Computed values

Within HSE, potassium copper telluride (KCuTe) (P63/mmc) is found to have a calculated VBM–CBM gap of 1.7 eV. cesium zinc chloride (CsZnCl3) (Immm) was studied in r²SCAN, where its density ρ equals 3.13 g/cc and its atomization energy per atom equals 2.99 eV/atom. NiPtAl2 intermetallic (Fm-3m) was studied in GGA-PBEsol, where its line resistivity at 8 nm linewidth and 300 K (square cross-section) equals 24.2 μΩ cm. Within GGA-PBEsol, BaIr2In6Ga3 intermetallic (P6/mmm) is found to have a line resistivity at 8 nm linewidth and 300 K (square cross-section) of 56.7 μΩ cm. Within r²SCAN, MgInGaO4 (R3m) is found to have a density ρ of 5.58 g/cc, an energy relative to the most stable decomposition products of 30 meV/atom and an atomization energy per atom of 4.87 eV/atom. Within phonons alone in r2SCAN, at 300 K, L12 YbIn3 is found to have an electron MFP at room temperature from r²SCAN of 15.7 nm. Within r²SCAN, Sc2Ge2O7 (P41212) is found to have a total magnetic moment per atom of 0.0 Bohr magnetons per atom. Within a calculation of effective masses (r2SCAN on HSE06+D3's structure, without spin-orbit coupling), yttrium copper telluride (YCuTe2) (P3m1) is found to have a hole effective mass in the lightest direction of 0.26 m₀, a largest principal effective mass of holes of 0.63 m₀, an energy separation to the next band at the valence band maximum of 0.02 eV, a closest approach in energy of the next band to the lowest conduction band in the vicinity of the CBM of 1.76 eV, a minimum splitting between the top two valence bands near the VBM of 0.00 eV and an average effective mass of the heavier carrier (r2SCAN) of 0.52 m₀. CsPCl6 (R-3m) was studied in HSE, where its electronic band gap at the HSE06 level equals 2.54 eV. Within r²SCAN, Li2AgBr2Cl (P-3m1) is found to have a density ρ of 4.23 g/cc, an energy relative to the most stable decomposition products of 29 meV/atom and an atomization energy per atom of 3.05 eV/atom. Within r²SCAN, antiperovskite Y3TlC (Pm-3m) is found to have a formation enthalpy of -0.6 eV/atom. hafnium iron silicide (HfFeSi) (Pnma) was studied in r2SCAN+rVV10, where its density ρ equals 9.83 g/cc, its energy relative to the most stable decomposition products equals -64 meV/atom, its atomization energy per atom equals 6.18 eV/atom and its Fermi-level density of states equals 0.20 per eV per atom. magnesium palladium gold hydride (Mg3Pd2AuH3) (Pmmm) was studied in r2SCAN, fully quasi-harmonic, where its mean linear thermal expansion coefficient at room temperature within the full quasi-harmonic approximation (r2SCAN) equals 27.1 10⁻⁶/K. titanium telluride (Ti3Te4) (C2/m) was studied in r2SCAN+rVV10 (remark: the magnetic order is undecided), where its total magnetic moment per atom equals 0.0 Bohr magnetons per atom. Within HSE, Sr2AlVO6 (Fm-3m) is found to have a calculated lowest direct bandgap of 2.68 eV. Within r²SCAN, cubic perovskite AgMgF3 (Pm-3m) is found to have a calculated Kane energy at the minimum direct band gap of 0.00 eV.